DFT results

unsupported (001) nanosheet comprising 8 cationic layers of orthorhombic Pca21-ZrO₂, Ps along c, 1 × (F⁻ adsorbed on the + face, F replacing O on the − face) per cell of area 27 Å² by one-shot HSE06 on r²SCAN+rVV10 orbitals and geometries (remark: not checked against measurements; the k-mesh can miss a band edge) → ionisation energy (polarization's positive face) 7.15 eV, ionisation energy (polarization's negative face) 8.07 eV, electron affinity (polarization's positive face) 2.23 eV, electron affinity (polarization's negative face) 3.16 eV, calculated band gap (counting any surface states) 4.91 eV
unsupported (110) nanosheet comprising 8 cationic layers of orthorhombic Pca21-Hf₀.₅Zr₀.₅O₂, spontaneous polarization along c, Hf and Zr on alternating atomic planes, 2:1 F-for-O exchange, 1 O replaced per 37 Å² of each surface by r²SCAN+rVV10 (remark: not checked against measurements; the k-mesh can miss a band edge) → ionisation energy (mean of both faces) 8.15 eV, electron affinity (mean of both faces) 3.71 eV, calculated band gap (counting any surface states) 4.44 eV
unsupported (111) nanosheet comprising 5 cationic layers of orthorhombic Pca21-HfO₂, c-axis polarization, 3 NH₃ added to each side of the slab, in-plane cell area 45 Å² by r²SCAN+rVV10 (remark: not checked against measurements; sensitive to the arrangement of H; the k-mesh can miss a band edge) → ionisation energy (polarization's positive face) 2.80 eV, ionisation energy (polarization's negative face) 4.40 eV